formula  space group  system  method  remark  result
InBSb₂  P4̄m2, #115  -  DFT-HSE06  -  theoretical bandgap 0.00 eV
TiMo₂RuN₂  Imm2, #44  -  rev-vdW-DF2  doubtful: it includes the strain energy of another functional's geometry  E_f -0.60 eV atom⁻¹
TaNbC₂  Pmm2, #25  -  DFT-r2SCAN  -  density of states within about 0.4 eV of the Fermi energy 0.716 states/eV per atom
In₂AlGaO₆  R3, #146  2 + 2 superlattice  DFT-PBE  -  E_f -1.94 eV atom⁻¹
PtRuNi₂Si₂Ge₂  P1, #1  2 + 2 superlattice  DFT-PBEsol  -  E_f -0.48 eV atom⁻¹
WSeTe  -  2D form  PBE+D3(BJ)  doubtful  electron affinity (EA) 3.12 eV
InS  -  2D form, two layers, turned 180°, S over S  BLYP  -  electron affinity (EA) 4.46 eV
PtTe2  -  sheet  DFT-r2SCAN  doubtful: it includes the strain energy of another functional's geometry  E_f -0.41 eV atom⁻¹
PtO₂  -  2D form, two layers, parallel, O over a deeper O  DFT-PBE  -  theoretical lowest direct bandgap 2.020 eV
SnGeSi4  Pmma  2 + 2 superlattice  DFT-PBEsol  -  cell volume per atom 22.6 Å³ per atom
Re₆GaIr  P4/mmm, #123  1 + 1 superlattice  PET-OMat-S (machine-learned potential)  -  Hill-averaged shear modulus GH 67.74 GPa; VRH Young's modulus 188.6 GPa; ν_VRH 0.392; aggregate compressional wave velocity VP 4.458 km/s; polycrystalline shear wave velocity 1.879 km/s; Debye temperature (elastic) 257.0 K
AlInGa4P6  P3m1  1 + 1 superlattice  MACE-MPA-0 (machine-learned potential)  -  cell volume per atom 21.8 Å³ per atom